DFT results

When a Ti(10-11) slab (space group P6/mmm) (film thickness 20.5 Å) is calculated with r2SCAN meta-GGA, the electron work function is 4.01 eV. Experiment gives Ti (P63/mmc) a work function of 4.1 eV (approximate value, photoelectric threshold). When RhCo2Al4 (space group R-3m) is calculated with r2SCAN meta-GGA, the average DOS within approximately ±0.2 eV of the Fermi level is 0.600 states/eV per atom. When a PtAl4Si(10-10) slab (space group R-3m) (film thickness 7.3 Å) is calculated with r2SCAN meta-GGA, the γ_surf is 1.30 J/m². We ran r2SCAN meta-GGA on a V3Ru(001) slab (space group Cmcm) (film thickness 10.4 Å) and found that its average DOS within approximately ±0.2 eV of the Fermi level is 0.903 states/eV per atom.